Simulation summary

Formula; Space group; System; expt.; Functional; Remark; Result
hcp Pb; P6_3/mmc; (0001) surface plane, 11.7 Å film; Pb (Fm-3m): mean surface energy 0.56 J/m² (generally measured just below the melting point); DFT (PBE); -; surface energy γ 0.2 J m-2
Sn2SiGe3; Cm; (010) surface plane, 6.3 Å film, hydrogen-capped; -; PBEsol+D3(BJ); -; electron affinity χ 3.5 eV
ScCl3; R-3; Se substituting for Cl (Se_Cl), under +1.5% of biaxial strain in the (0001) plane, 1 in 24; -; r²SCANh; doubtful; theoretical max. energy gap near E_F 2.091 eV
SnGe4Se2Te3; Cm; (010) surface plane, 8.2 Å film; -; DFT (PBEsol); -; valence band maximum below the vacuum level 4.7 eV